Simulation summary

TiZr2Se6 in C2/m by r2SCAN+rVV10 => bulk modulus 35 GPa
Ti2O in Cmcm by PBEsol => volume 11.7 Å³ per atom
half-Heusler BiIrHf by PBEsol => longitudinal speed of sound in a polycrystal 3.944 km/s, transverse speed of sound in a polycrystal 2.009 km/s, elastic Debye temperature 240.3 K
Si in C2/m, (001) plane strained biaxially by +4.5%, remaining dimensions unchanged by spline MEAM (force field) => energy relative to the unstrained cell 50.81 meV/atom, mean in-plane stress, positive in tension 8.079 GPa
ZnRb4Sb2 in R-3m by HSE06 => calculated band gap 1.33 eV
ordered Rb0.6Na0.4I in Immm by r2SCAN+D3(BJ)-ATM => energy of formation -1.79 eV per atom
AgCu in Pmmn by AM05 => volume 14.2 Å³ per atom
MgInF6 in Fm-3m by PET-MAD-S 1.6 (machine-learned potential) => shear modulus (Hill average) 26.89 GPa, Young's modulus (Hill average) 71.86 GPa, elastic constant C11 172.1 GPa, elastic constant C12 23.78 GPa, elastic constant C44 11.42 GPa, Poisson's ratio (Hill average) 0.336